Calculated properties

orthorhombic ZrAgAl in Cmcm, (110)-oriented surface, 9.1 Å film by r²SCAN → surface energy γ 1.8 J/m^2